Simulation summary

r²SCAN with HSE06 band edges gives interstitial Cu in sulvanite Cu3VS4 in P-43m a (0/-1) CTL above the VBM of 1.82 eV and a (0/-1) CTL below the CBM of 0.22 eV.

DD-RSH-CAM gives Mg$_{Na}$ in Na$_2$PtSe$_2$ in Cmc2$_1$, no. 36 (Wyckoff position 4a (0, 0.06, 0)) a (+1/-1) CTL above the VBM of 1.97 eV and a (+1/-1) CTL below the CBM of 0.41 eV.

r²SCAN gives the N$_{O}$-Sr$_{Zr}$ associate in baddeleyite (zirconium dioxide) (remark: N_O–Sr_Zr(0) is lower with its parts further apart) a (+2/0) CTL above the VBM of 1.21 eV and a (0/-1) CTL above the VBM of 1.59 eV.

r²SCAN with HSE06 band edges predicts that V$_{Zr}$ in ordered Hf$_{0.5}$Zr$_{0.5}$O$_2$ in P2$_1$, no. 4 has a (-2/-3) CTL above the VBM of 1.74 eV, a (-2/-3) CTL below the CBM of 3.97 eV, a (-3/-4) CTL above the VBM of 1.84 eV and a (-3/-4) CTL below the CBM of 3.86 eV.

r²SCAN with HSE06 band edges gives V$_{In}$ in indium niobate in C2/m, no. 12 (remark: further charges may be stable) a (+3/+2) CTL above the VBM of 0.51 eV.

HSE06 predicts that P$_{Si}$ in chalcopyrite cadmium silicon arsenide in I-42d, no. 122 (remark: further charges may be stable) has a (+1/-1) CTL above the VBM of 1.24 eV and a (+1/-1) CTL below the CBM of 0.19 eV.

r²SCAN with HSE06 band edges predicts that Cu$_{i}$ in Hf$_2$(CN$_2$)N$_2$ in P-3m1, no. 164 has a (+3/+1) CTL above the VBM of 0.02 eV and a (+3/+1) CTL below the CBM of 3.52 eV.

HSE06 predicts that V$_{Au}$ in SrAu$_2$O$_4$ in I4$_1$/a, no. 88 (remark: further charges may be stable) has a (0/-1) CTL above the VBM of 1.55 eV, a (0/-1) CTL below the CBM of 1.70 eV, a (-1/-3) CTL above the VBM of 2.44 eV and a (-1/-3) CTL below the CBM of 0.81 eV.

r²SCAN with HSE06 band edges gives F on O's site in ZnInGaO4 in R3m (site 3a at 0 0 0.36) (remark: further charges may be stable) a (+1/0) CTL above the VBM of 2.98 eV.

r²SCAN with HSE06 band edges predicts that O$_{F}$ in elpasolite Cs$_2$NaScF$_6$ has a (+2/+1) CTL above the VBM of 0.45 eV.

HSE06 gives Cr$_{Al}$ in Al$_{40}$O$_{60}$ glass (site-to-site average) (remark: this method failed its lab check; a learned potential made the glass; the carrier often lies away from the defect) a (+3/+1) CTL above the VBM of 0.16 eV and a (+3/+1) CTL below the CBM of 5.31 eV.

HSE06 predicts that Si$_{As}$ in SiAs$_4$Se$_8$ in F-43m, no. 216 has a (+1/0) CTL above the VBM of 0.65 eV, a (+1/0) CTL below the CBM of 0.38 eV, a (0/-1) CTL above the VBM of 0.81 eV and a (0/-1) CTL below the CBM of 0.22 eV.

r²SCAN with HSE06 band edges gives V$_{Sn}$ in rutile stannic oxide in P4$_2$/mnm, no. 136 a (+4/+3) CTL above the VBM of 0.40 eV and a (+4/+3) CTL below the CBM of 2.44 eV.

DD-RSH-CAM predicts that Nb$_{Sn}$ in CdSnSbP in Cc, no. 9 has a (+1/0) CTL above the VBM of 0.02 eV and a (+1/0) CTL below the CBM of 0.56 eV.

r²SCAN+rVV10 with HSE06 band edges gives interstitial Se in Sr4SeS3 in C2/m a (+2/+1) CTL above the VBM of 0.01 eV, a (+1/0) CTL above the VBM of 0.39 eV, a (0/-2) CTL above the VBM of 3.14 eV and a (0/-2) CTL below the CBM of 0.13 eV.

r²SCAN with HSE06 band edges gives C$_{O}$ in α-pentalithium aluminate (Wyckoff 8c, x = 0.01, y = 0.51, z = 0.75) (remark: further charges may be stable) a (+4/+2) CTL above the VBM of 1.43 eV and a (+4/+2) CTL below the CBM of 5.20 eV.